Simulation summary

PBEsol predicts that the $\mathrm{C_{N}}$ defect (site 1 of 3) in Ga$_2$AlN$_3$ (P$\bar{4}$m2, #115) (1 out of 24) (remark: doubtful) has a net spin moment of the cell of 0.333 μB and a largest spin moment on one atom of 0.119 μB.

AM05+U gives the $\mathrm{Fe_{Ta}}$ defect (site 2 of 2) in BiTaO$_4$ (P$\bar{1}$, #2) (with 25% iron) a net spin moment of the cell of 5 μB and a largest spin moment on one atom of 4.267 μB.

vdW-DF-C09 predicts that the neutral $\mathrm{Sc_{Zn}}$ defect (site 1 of 2) in ScZn$_2$BiO$_6$ (R3, #146) (40 atoms/cell) has a net spin moment of the cell of 0.926 μB and a largest spin moment on one atom of 0.152 μB.

TASK predicts that the $\mathrm{Zr_{La}}$ defect in LaScGeO$_5$ (C2/c, #15) (1 out of 4) has a net spin moment of the cell of 1 μB and a largest spin moment on one atom of 0.749 μB.

optB88-vdW predicts that the neutral $\mathrm{Nb_{Ga}}$ defect in Nb$_2$Co$_2$GaBi (I$\bar{4}$2d, #122) (24 atoms/cell) (remark: doubtful: the moment doesn't fit the electron count, so bands are partly filled on this k-mesh) has a net spin moment of the cell of 1.333 μB and a largest spin moment on one atom of 0.348 μB.

rVV10 predicts that the $\mathrm{Re_{Bi}}$ defect in tetradymite-type Bi$_2$Se$_2$Te (1 out of 14) has a net spin moment of the cell of 2.06 μB and a largest spin moment on one atom of 1.286 μB.

HSE06 gives the $\mathrm{Cr_{Cd}}$ defect in rock-salt CdS (1 out of 27) a net spin moment of the cell of 4 μB and a largest spin moment on one atom of 3.177 μB.

LDA predicts that the neutral $\mathrm{V_{S}}$ defect (site 6 of 7) in Hf$_3$TiS$_7$Se (Cm, #8) (36 atoms/cell) has a net spin moment of the cell of 0.004 μB and a largest spin moment on one atom of 0.002 μB.

WC gives the $\mathrm{Si_{P}}$ defect in BaMg$_2$P$_2$ (I4/mmm, #139) (1 out of 18) (remark: doubtful) a net spin moment of the cell of 0.250 μB and a largest spin moment on one atom of 0.104 μB.

r2SCAN+D3(BJ) predicts that a vanadium atom occupying a germanium lattice site in GeO$_2$ (I4/m, #87) (with 8.33% vanadium) has a net spin moment of the cell of 1 μB and a largest spin moment on one atom of 0.841 μB.

optB88-vdW gives the $\mathrm{Au_{Zn}}$ defect in MgZnSi$_2$P$_4$ (I$\bar{4}$, #82) (1 out of 5) a net spin moment of the cell of 0.925 μB and a largest spin moment on one atom of 0.151 μB.

r2SCAN+D3(BJ)-ATM gives the $\mathrm{Cl_{Zn}}$ defect in ZnN$_6$ (C2, #5) (with 25% chlorine) a net spin moment of the cell of 1 μB and a largest spin moment on one atom of 0.130 μB.

r²SCAN predicts that a neutral Cl vacancy in NaICl2 (R-3m) (28-atom cell) (remark: doubtful) has a net spin moment of the cell of 0.010 μB and a largest spin moment on one atom of 0.131 μB.

r²SCAN predicts that the neutral $\mathrm{V_{Zn}}$ defect (site 4 of 5) in Cd$_5$Zn$_5$S$_8$Se$_2$ (Cm, #8) (40 atoms/cell) (remark: doubtful: the moment doesn't fit the electron count, so bands are partly filled on this k-mesh) has a net spin moment of the cell of 1.218 μB and a largest spin moment on one atom of 0.226 μB.

r²SCAN gives P substituting for O in H2MnOCl2 (Pnma) (12.5% P) a net spin moment of the cell of 39 μB.

PBEsol predicts that the neutral $\mathrm{V_{Cl}}$ defect in a sheet of Cu$_2$MoCl$_6$ (36 atoms/cell) has a net spin moment of the cell of 9 μB and a largest spin moment on one atom of 1.648 μB.

r2SCAN+D3(BJ) gives the $\mathrm{Ba_{Na}}$ defect in NaLaOsH$_6$ (F$\bar{4}$3m, #216) (1 out of 8) (remark: doubtful) a net spin moment of the cell of 0.001 μB and a largest spin moment on one atom of 0.000 μB.

LDA gives a vanadium atom occupying a silicon lattice site in CdSiSb$_2$ (I$\bar{4}$2d, #122) (1 out of 8) (remark: doubtful: the moment doesn't fit the electron count, so bands are partly filled on this k-mesh) a net spin moment of the cell of 1.248 μB and a largest spin moment on one atom of 1.928 μB.

r²SCAN gives the $\mathrm{Fe_{In}}$ defect (site 3 of 6) in In$_3$PAs$_2$ (Pm, #6) (with 4.17% iron) a net spin moment of the cell of 5 μB and a largest spin moment on one atom of 3.590 μB.

HSE12s gives the $\mathrm{Fe_{Sb}}$ defect (site 2 of 3) in hexagonal Sb$_2$Te (1 out of 24) a net spin moment of the cell of 4.041 μB and a largest spin moment on one atom of 3.701 μB.

r2SCAN+D3(BJ) predicts that the neutral $\mathrm{V_{Sc}}$ defect (6-fold site) in Sc$_2$ZnO$_4$ (R3m, #160) (28 atoms/cell) has a net spin moment of the cell of 3 μB and a largest spin moment on one atom of 0.760 μB.

vdW-DF-cx predicts that a neutral Sb vacancy in BaMg2Sb2 (I4/mmm) (45-atom cell) (remark: doubtful) has a net spin moment of the cell of 0.000 μB and a largest spin moment on one atom of 0.000 μB.

LDA gives the $\mathrm{Sb_{Ti}}$ defect in ScAgTiS$_4$ (Imma, #74) (1 out of 4) (remark: doubtful) a net spin moment of the cell of 0.005 μB and a largest spin moment on one atom of 0.000 μB.

r²SCAN gives the neutral $\mathrm{Mo_{Te}}$ defect (next to 3 Mo) in WMo$_3$S$_4$Te$_4$ (Pmm2, #25) (24 atoms/cell) a net spin moment of the cell of 2 μB and a largest spin moment on one atom of 1.746 μB.